We ran CCSD(T)//ωB97X-D3(BJ) on the gas-phase dissociative electron attachment e⁻ + Se(NMe2)2 → Se(NMe2) + NMe2⁻ (remark: not checked against measurements) and found that its thermochemical threshold energy at 0 K is 1.39 eV.
When CH3NH(ads) on Al-terminated CuAl2(001), θ phase is calculated with optB88-vdW//rev-vdW-DF2 (remark: the same calculation in rev-vdW-DF2 missed its lab check), the formation energy (against CH4(g), NH3(g) and H2(g)) is -0.33 eV.
When the gas-phase dissociative ionization e⁻ + Mo(MeCp)(CO)(NO) → Mo(CO)(NO)⁺ + MeCp + 2 e⁻ is calculated with ωB97M-V//ωB97X-D3(BJ) (remark: not checked against measurements; the double hybrid and the other functionals disagree; spin-contaminated), the thermochemical threshold energy at 0 K is 11.45 eV.
We ran optB88-vdW//rev-vdW-DF2 on c-[CCCH(O)CHCHCH]* → CHCHCHCCCHO* on Rh(211) (remark: not checked against measurements) and found that its reaction energy (each species adsorbed separately) is -0.18 eV.
When an O atom (bonded to 3 In and 1 Ga; 3.48 Å from the defect) at an O vacancy holding one H (charge -1; as H on metal; the missing O was bonded to 3 In and 1 Ga; nearest metals Ga at 1.4 Å, In at 2.0 Å, In at 2.5 Å, In at 3.6 Å and Ga at 3.9 Å) in In-Ga-Zn oxide (amorphous, 3:1:1 metal atomic ratio) is calculated with DFT (r2SCAN) (remark: such values missed their lab check; a learned potential made the glass; metals trap two of the electrons, and in HSE06 such forms are almost never as stable as charge +1), the quadrupole coupling C_Q of ¹⁷O is 1.99 MHz and the field-gradient asymmetry η is 0.62.
When an N atom (in C10H31N5Ta; bonded to H, 2 C and Ta; donating an H bond to O) of reacted Ta(NMe2)5 (turned into C10H31N5Ta (with H from the slab, on Hf and O)) on monoclinic HfO2(-111) hydroxylated to 2.3 bridged and 2.3 terminal OH groups/nm² (0.76 nm⁻² coverage) is calculated with PBEsol ΔSCF on r2SCAN+rVV10 geometries (remark: not checked against measurements; other products may be lower), the core-level N 1s binding-energy shift (relative to N bonded to 2 C and Ta in gaseous Ta(NMe2)5, the mean over its unlike such atoms) is 1.59 eV.
When Fe solute atom at an Cd lattice site near the I2 SF on (0001) of cadmium(II) selenide (CdSe) in P6_3mc, #186 (q = +1) is calculated with PBEsol on r2SCAN geometries (remark: not checked against measurements), the segregation energy (on the site nearest the fault plane, negative if bound, from the side of the polar fault on which the guest's energy is lower) is 0.030 eV and the segregation energy (on the lowest site near the fault, negative if bound, from the side of the polar fault on which the guest's energy is lower) is 0.012 eV.
When antipolar o-ZrO2 (Pbca) with 3.12% of cation sites occupied by Ca and 3.12% by Mo (unstressed, disorder represented by a single Zr30CaMoO64 quasirandom cell) is calculated with r2SCAN+rVV10 (remark: not checked against measurements), the energy relative to the polar Pca21 phase is -14.3 meV per formula unit.
When Si–N bond cleavage in Si(NH2)3-NHSi(NH2)3 (silicon nitride cluster model) via acid hydrolysis with aqueous H3O⁺ (extra explicit waters: 3, etchant: 1 M, mechanism: associative) is calculated with LC-ωPBE-D3(BJ)/SMD//B3LYP-D4 (remark: this method missed its lab check), the Gibbs energy of the fourth intermediate relative to the separated reactants (adduct, 25 °C) is -39.2 kJ/mol, the Gibbs energy of the fifth intermediate relative to the separated reactants (adduct, 25 °C) is -72.7 kJ/mol, the Gibbs energy of the sixth transition state relative to the separated reactants (Si-N breaks, 25 °C) is -37.4 kJ/mol and the Gibbs energy of the product complex relative to the separated reactants (25 °C) is -131.2 kJ/mol.
We ran r2SCAN+rVV10 on the reaction Si-O + NH3 → Si-NH2 + H-O of one molecule with one Si-O bond in amorphous SiO2 of ordinary density, built by bond switching (at one 1.63 Å bond picked for a low transition state, with the attacked Si bonded to 4 O, and the leaving O to 2 Si at an angle of 133° to the bond) (remark: barely checked against measurements; the glass is a bond-switching model; probably about 0.2 eV too low, to judge by coupled cluster on molecules) and found that its transition-state energy (relative to the free gas and the empty glass) is 0.54 eV.
When the Y_Al defect in wurtzite aluminium nitride (zero net charge) is calculated with DFT (PBEsol), the distance from Y to N (the 3 nearest N) is 2.14 Å, the stretching force constant between Y and N (the 3 nearest N) is 12.1 eV/Å², the distance from Y to N (the 4th nearest N) is 2.19 Å and the stretching force constant between Y and N (the 4th nearest N) is 9.0 eV/Å².
We ran LAK on r2SCAN geometries on an O atom (bonded to 2 In and 2 Zn at 1.90 to 2.22 Å) in amorphous In-Zn oxide (In:Zn = 1:3) (defect-free, quenched sample 1) (remark: such values missed their lab check; a learned potential made the glass) and found that its quadrupole coupling C_Q of ¹⁷O is 1.25 MHz.
When an O atom (bonded to 1 In, 1 Ga and 2 Zn; 2.98 Å from the defect) at interstitial H (charge -1; as H on metal; nearest metals Ga at 1.6 Å, Zn at 2.1 Å, Zn at 3.0 Å, In at 3.2 Å and Zn at 3.3 Å) in amorphous In-Ga-Zn oxide (In:Ga:Zn = 1:1:2) is calculated with DFT (r2SCAN) (remark: not checked against measurements; a learned potential made the glass; usually not the lowest form at this charge; includes a lasting rearrangement of the glass; without the cell's charged background, about 0.2 eV higher per unit of positive charge; with the core hole its sign may differ), the initial-state O 1s binding-energy shift (relative to its element's mean in the defect-free film) is 0.15 eV and the initial-state O 1s binding-energy shift (relative to the same atom without the defect) is -0.11 eV.
When SiMe3F adsorbed on TiN(111), with a full layer of NH in the places of the next N (molecularly adsorbed at 1.08 per nm²) is calculated with r2SCAN+rVV10 (remark: an idealized termination), the net Bader charge on the adsorbate is -0.01 e and the work function change on adsorption is 0.74 eV.
When one extra Sn atom in 7% F fluorosilicate glass (SiOF) (q = +1, mean over supercells) is calculated with DD-PBE0 on r2SCAN geometries (remark: not checked against measurements; the glass is a bond-switching model; a lower path may be missing), the barrier to migrate 10 Å from its lowest site is 1.12 eV.
When (benzene)(1,3-cyclohexadiene)ruthenium adsorbed on amorphous Si3N4, surface groups: 4.3 NH2/nm² + 4.3 NH/nm² (10 Pa gas pressure, 1.16 nm² cell) is calculated with transition-state theory on optB88-vdW//r2SCAN+rVV10 (remark: not checked against measurements; one patch of a glass that a learned potential made; the slab has a lower form), the log10 of the equilibrium fractional coverage by the intact molecule, ignoring reactions (250 °C) is -4.9.
When the gas-phase DEA channel Mg(SiH3)Cl + e⁻ → MgCl + SiH3⁻ is calculated with ωB97M-V//ωB97X-D3(BJ) (remark: not checked against measurements), the thermochemical threshold energy at 0 K is 1.17 eV.
We ran hybrid DFT (HSE06) on V_As near the interface of Al2O3 with cation-terminated In0.5Ga0.5As(001) (in the In0.5Ga0.5As slab, 7.9 Å away from its lower cation-terminated (001) boundary with Al2O3 (interface no. 2), bonded neighbours 2 Ga and 2 In) (remark: one site in one model) and found that its net spin moment (charge state +3) is 0.00 μB and its shortest distance across the vacancy, In-In (charge state +3) is 5.06 Å.
We ran binary-encounter-Bethe (BEB) theory on Hartree-Fock orbitals with an ωB97M-V threshold on gaseous InH2(OH) (name: dihydrido(hydroxo)indium) (remark: not checked against measurements) and found that its electron-impact ionization rate coefficient (Maxwellian electrons, kT = 2 eV) is 1.3e-16 m³/s, its electron-impact ionization rate coefficient (Maxwellian electrons, kT = 3 eV) is 1.1e-15 m³/s, its electron-impact ionization rate coefficient (Maxwellian electrons, kT = 5 eV) is 7.9e-15 m³/s and its electron-impact ionization rate coefficient (Maxwellian electrons, kT = 10 eV) is 4.2e-14 m³/s.
When an H atom (of a hydroxyl; nearest O at 0.973 and 2.33 Å; its O has Ga at 2.08 Å (which has 5 O), In at 2.23 Å (6 O), In at 2.33 Å (5 O)) at interstitial H (charge +1; as a hydroxyl; nearest metals Ga at 2.5 Å, In at 2.7 Å, Ga at 2.8 Å, Zn at 2.8 Å and In at 2.9 Å) in amorphous In-Ga-Zn oxide (In:Ga:Zn = 2:2:1) is calculated with HSE06 on r2SCAN geometries (remark: such values missed their lab check, which had only other elements; a learned potential made the glass), the quadrupole coupling C_Q of ²H is 0.273 MHz and the field-gradient asymmetry η is 0.03.
We ran optB88-vdW//rev-vdW-DF2 on H2O* -> OH* + H* on γ-TiAl(110) with Al termination (remark: not checked against measurements) and found that its reaction energy (each species adsorbed separately) is -1.36 eV.
We ran PBEsol on r2SCAN+rVV10 geometries on a free-standing (211) slab of antipolar orthorhombic (Pbca) ZrO2 with 5 cation layers (4 adsorbed H2O per face per 91 Å² surface unit cell, indices based on a 10.1 × 5.3 × 5.1 Å unit cell) (remark: the same calculation in r2SCAN+rVV10 missed its lab check) and found that its surface energy (mean of both faces, relative to the crystal and free H2O at 0 K) is 0.27 J/m² and its energy change from the bare film (per H2O taken up, negative if favorable) is -1.317 eV.
We ran HSE06 on r2SCAN geometries on an O atom (bonded to 2 In and 1 Ga at 1.88 to 2.24 Å) in amorphous InGaZnO4 (cooled at 270 K/ps) (defect-free, quenched sample 1) (remark: such values missed their lab check; a learned potential made the glass; the sign means little, as η is near 1) and found that its quadrupole coupling C_Q of ¹⁷O is -2.92 MHz.
We ran harmonic transition-state theory on r2SCAN+rVV10//rev-vdW-DF2 on the reaction CH3CH(CH3)C(CH3)CH3* → CH3C(CH3)C(CH3)CH3* + H* on Ru(10-15) (remark: the same calculation in rev-vdW-DF2 missed its lab check on barriers) and found that its log10 of the forward rate constant in s⁻¹ (200 °C) is 13.0, its log10 of the forward rate constant in s⁻¹ (300 °C) is 13.1, its log10 of the forward rate constant in s⁻¹ (400 °C) is 13.1 and its log10 of the backward rate constant in s⁻¹ (300 °C, per site at unit coverages) is 4.9.